DFT results

When the (110) face of Heusler TiPd2Sn (space group Fm-3m) (d_slab = 4.5 Å) is calculated with r2SCAN, the average nearest-neighbour interatomic distance is 2.593 Å, the extent of the slab's atomic coordinates along the surface normal is 2.571 Å and the shortest nearest-neighbor distance is 2.517 Å.
When the (10-10) face of hexagonal Zr3Ir2RhAl3 (space group P-62m) (d_slab = 6.1 Å) is calculated with r2SCAN, the average nearest-neighbour interatomic distance is 2.576 Å, the extent of the slab's atomic coordinates along the surface normal is 4.617 Å and the shortest nearest-neighbor distance is 2.475 Å.
We ran r2SCAN on the (0001) surface of MgPd6Ga8 (space group R-3) (10.3 Å film) and found that its average nearest-neighbour interatomic distance is 2.540 Å, its extent of the slab's atomic coordinates along the surface normal is 8.599 Å and its shortest nearest-neighbor distance is 2.493 Å.
We ran r2SCAN+rVV10 on a sheet of MnTeMoO6 (space group P21212) (1 layer) (remark: not the ground state) and found that its average nearest-neighbour interatomic distance is 1.849 Å, its z_max − z_min of the atomic positions is 7.633 Å, its a is 5.060 Å and its cell length b is 5.298 Å.
When the (100) surface of HfPtPd2 (space group I4/mmm) (5.9 Å film) is calculated with r2SCAN, the average nearest-neighbour interatomic distance is 2.735 Å, the extent of the slab's atomic coordinates along the surface normal is 3.975 Å and the shortest nearest-neighbor distance is 2.708 Å.
We ran r2SCAN+D3(BJ) on a freestanding sheet of rhombohedral tantalum diselenide (space group R-3m) (layer count 3) and found that its average nearest-neighbour interatomic distance is 2.591 Å, its z_max − z_min of the atomic positions is 16.09 Å and its mean layer spacing is 6.411 Å.
We ran r2SCAN on the (010) face of monoclinic PtPdIn (space group C2/m) (d_slab = 8.2 Å) and found that its average nearest-neighbour interatomic distance is 2.737 Å, its extent of the slab's atomic coordinates along the surface normal is 6.398 Å and its shortest nearest-neighbor distance is 2.691 Å.
We ran PBEsol on the (100) face of monoclinic CrFe5Ni6 (space group C2/m) (d_slab = 18.2 Å) (remark: doubtful) and found that its average nearest-neighbour interatomic distance is 2.432 Å, its extent of the slab's atomic coordinates along the surface normal is 16.12 Å and its shortest nearest-neighbor distance is 2.401 Å.
We ran rev-vdW-DF2 on a freestanding sheet of rhombohedral thallium(I) oxide (space group R-3m) (1 ML) and found that its average nearest-neighbour interatomic distance is 2.551 Å, its z_max − z_min of the atomic positions is 3.057 Å and its a is 3.538 Å.
When the (001) face of orthorhombic MnFeGe (space group Pnma) (d_slab = 11.2 Å) is calculated with PBEsol, the average nearest-neighbour interatomic distance is 2.406 Å, the extent of the slab's atomic coordinates along the surface normal is 9.814 Å and the shortest nearest-neighbor distance is 2.345 Å.
When the (100) surface of CaPdPtGe2 (space group P4/nmm) (4.3 Å film) is calculated with r2SCAN, the average nearest-neighbour interatomic distance is 2.557 Å, the extent of the slab's atomic coordinates along the surface normal is 2.608 Å and the shortest nearest-neighbor distance is 2.458 Å.
When the (10-11) surface of CoPt4 (space group R-3m) (7.1 Å film) is calculated with PBEsol, the average nearest-neighbour interatomic distance is 2.578 Å, the extent of the slab's atomic coordinates along the surface normal is 6.557 Å and the shortest nearest-neighbor distance is 2.511 Å.
We ran r2SCAN on the (010) face of monoclinic LaSbP2 (space group Cm) (d_slab = 11.9 Å) and found that its average nearest-neighbour interatomic distance is 2.626 Å and its extent of the slab's atomic coordinates along the surface normal is 10.47 Å.
We ran HSE06 on the (001) surface of Hf2TiO6 (space group P42/mnm) (18.7 Å film) and found that its average nearest-neighbour interatomic distance is 1.949 Å, its extent of the slab's atomic coordinates along the surface normal is 17.18 Å and its shortest nearest-neighbor distance is 1.840 Å.
When the (001) face of orthorhombic BaInSb (space group Pnma) (d_slab = 9.9 Å) is calculated with r2SCAN, the average nearest-neighbour interatomic distance is 3.138 Å, the extent of the slab's atomic coordinates along the surface normal is 8.985 Å and the shortest nearest-neighbor distance is 2.923 Å.
When the (100) surface of PtAgCu2 (space group I4/mmm) (6.0 Å film) is calculated with r2SCAN, the average nearest-neighbour interatomic distance is 2.590 Å, the extent of the slab's atomic coordinates along the surface normal is 4.152 Å and the shortest nearest-neighbor distance is 2.552 Å.